{"formula": "InGaO₃", "sg": "#161", "xc": "DFT-PBEsol", "G_Hill [GPa]": 75.58, "VRH Young's modulus [GPa]": 198.4, "single-crystal elastic constant C11 [GPa]": 325.3, "single-crystal elastic constant C12 [GPa]": 158.8, "single-crystal elastic constant C13 [GPa]": 104.5}
{"formula": "NaLaHf₂O₆", "sg": "#123", "xc": "SevenNet-0 (machine-learned potential)", "G_Hill [GPa]": 79.41, "VRH Young's modulus [GPa]": 206.2, "single-crystal elastic constant C11 [GPa]": 310.1, "single-crystal elastic constant C12 [GPa]": 75.20, "single-crystal elastic constant C13 [GPa]": 109.0, "single-crystal elastic constant C33 [GPa]": 335.7}
{"formula": "Sr2AlTaO6", "sg": "P4/mmm", "case": "on the lattice of Ba2AlTaO6", "xc": "MACE-MPA-0 (machine-learned potential)", "G_Hill [GPa]": 83.31, "VRH Young's modulus [GPa]": 201.9, "single-crystal elastic constant C11 [GPa]": 239.8, "single-crystal elastic constant C12 [GPa]": 67.28, "single-crystal elastic constant C13 [GPa]": 71.40, "single-crystal elastic constant C33 [GPa]": 164.3}
{"formula": "BaMnAsBi", "sg": "I4/mmm", "xc": "DFT-PBE", "G_Hill [GPa]": 26.78, "VRH Young's modulus [GPa]": 65.95, "largest local magnetic moment (spin contribution) [μB]": 3.684, "ν (Hill average)": 0.231, "vL (polycrystal) [km/s]": 3.347, "polycrystalline shear wave velocity [km/s]": 1.979}